Simulation summary

Formula, Symmetry, Case, Theory, Result
Ba1 Cd1 Pt4, F-43m, +1% biaxial strain in the (001) plane, r2SCAN meta-GGA, mean density of states in a window of roughly ±0.2 eV centred on E_F 0.707 states/eV per atom; E_strained − E_unstrained 2.001 meV/atom; average in-plane stress (σ_xx + σ_yy)/2 (tensile > 0) 1.620 GPa
FeIr2Rh, I-4m2, at 6 GPa, mBEEF, mean density of states in a window of roughly ±0.2 eV centred on E_F 0.709 states/eV per atom; ⟨v_F⟩ 4.087 10⁵ m/s; spin polarization ratio near the Fermi energy 13.85 %; largest local magnetic moment (spin contribution) 3.095 μ_B
Hf1 Mo1 Nb2, P4/mmm, +4.5% shear strain between [001] and [100], r2SCAN meta-GGA, mean density of states in a window of roughly ±0.2 eV centred on E_F 1.131 states/eV per atom; ⟨v_F⟩ 4.381 10⁵ m/s; E_strained − E_unstrained 2.806 meV/atom; shear stress σ_s 1.396 GPa
HfMnCuRh, F-43m, -, r2SCAN meta-GGA, mean density of states in a window of roughly ±0.2 eV centred on E_F 0.635 states/eV per atom; ⟨v_F⟩ 4.747 10⁵ m/s; spin polarization ratio near the Fermi energy -2.07 %; largest local magnetic moment (spin contribution) 4.149 μ_B
Zn3Cu, Pmmm, -, GGA-PBEsol, mean density of states in a window of roughly ±0.2 eV centred on E_F 0.256 states/eV per atom; ⟨v_F⟩ 10.83 10⁵ m/s; polarization-averaged intraband plasma energy 8.963 eV; direction-averaged ρλ 8.178 10⁻¹⁶ Ω m²
Ga1 Ge1 Sb1, P-3m1, -, r2SCAN+SOC, mean density of states in a window of roughly ±0.2 eV centred on E_F 0.044 states/eV per atom
Cu1 Mg1 Pt1 Sc1, P4mm, -, rSCAN, mean density of states in a window of roughly ±0.2 eV centred on E_F 0.482 states/eV per atom
C3 Hf1 Mo1 Ti1, Imm2, -, vdW-DF-C09, mean density of states in a window of roughly ±0.2 eV centred on E_F 0.328 states/eV per atom
Cd1 Ir2 Sn2, P-3m1, "+3% biaxial strain in the (0001) plane, other dimensions held", OFR2, mean density of states in a window of roughly ±0.2 eV centred on E_F 0.498 states/eV per atom; E_strained − E_unstrained 29.69 meV/atom; average in-plane stress (σ_xx + σ_yy)/2 (tensile > 0) 7.837 GPa
Al1 In2 Ti3, P4/mmm, on the lattice of Sc3In2Al, AM05, mean density of states in a window of roughly ±0.2 eV centred on E_F 1.118 states/eV per atom
Ir3 Ru1, Pmmm, -, HSE06 hybrid DFT, mean density of states in a window of roughly ±0.2 eV centred on E_F 0.704 states/eV per atom; ⟨v_F⟩ 6.878 10⁵ m/s
As1 Cs4 Hg2 P1, P-6m2, -, HSE06 hybrid DFT, mean density of states in a window of roughly ±0.2 eV centred on E_F 0.525 states/eV per atom